With r2SCAN, we obtain for KCuO in I4/mmm (+3% equibiaxial strain in (001)) a calculated energy band gap of 1.50 eV.
Calculations on MoSe2 in P4_2/mnm with WC yield an average DOS within approximately ±0.2 eV of the Fermi level of 0.660 states/eV per atom.
With PBEsol+DMFT, we obtain for TiSTe in R-3m a largest long-lived d-shell local moment in the paramagnetic state of 0.107 μ_B, a largest unscreened (instantaneous) d-shell local moment of 1.508 μ_B and an effective mass enhancement of 1.156.
Calculations on ZnBiI in Cmcm (+1.6% uniaxial strain along [001]) with PBEsol0 (remark: doubtful) yield a calculated smallest valence-to-conduction band gap at the same k-point of 0.955 eV.
With PET-OMat-S (machine-learned potential), we obtain for In2Al2N3As in Cmm2 (at 4.5 GPa) (remark: without LO-TO splitting) a top zone-centre optical mode of 623 1/cm.
With LDA, we obtain for Na2PbI4 in Cmmm (+1.2% equibiaxial strain in (001)) a V/N of 35.7 Å³/atom.
Calculations on La2Y2PSbBi2 in P2/m (-2.4% equibiaxial strain in (100)) with r2SCAN (remark: without LO-TO splitting) yield a top zone-centre optical mode of 234 1/cm.
Calculations on rock-salt CdS (uniaxial strain ε = +4.5% along [001]) with PET-OMAD-S (machine-learned potential) yield a softest optical mode frequency at q = 0 (negative if unstable) of -30.70 1/cm.
With HSE06, we obtain for GeSiO4 in Cmmm a calculated energy band gap of 5.32 eV.
With LDA, we obtain for W2MoSi in P4_2/mmc an average DOS within approximately ±0.2 eV of the Fermi level of 0.453 states/eV per atom.
Calculations on GeSnO3 in R-3c with r2SCAN yield a ΔEf of -1.26 eV/atom.
Calculations on LaAgOSe in P4/nmm (uniaxial strain ε = +1% along [001]) with PBEsol yield a V/N of 19.2 Å³/atom.
Calculations on InGa2AlAs4 in Pmm2 (-1.6% equibiaxial strain in (001)) with r2SCAN (remark: without LO-TO splitting) yield a top zone-centre optical mode of 383 1/cm.
With vdW-DF2, we obtain for MoO2F2 in Pmc21 a V/N of 20.9 Å³/atom.
Calculations on NiCu3 in Pm-3m (on the lattice of NiPt3) with HSE06 yield a largest on-site spin moment of 1.232 μ_B.
With r2SCAN, we obtain for high-temperature Ru2Ge3 a length of lattice vector a of 5.737 Å, a c of 9.274 Å, a ρ_calc of 9.141 g/cm^3, an average nearest-neighbor distance of 2.412 Å, a smallest first-neighbour distance of ruthenium of 2.388 Å and a first-shell Ru bond distance (max.) of 2.712 Å. As measured, it has a = 5.709 Å (tetragonal Ru2Si3 type, x-ray diffraction). As measured, Ru2Ge3 (orthorhombic, Pbcn) has a density of 9.23 g/cm³.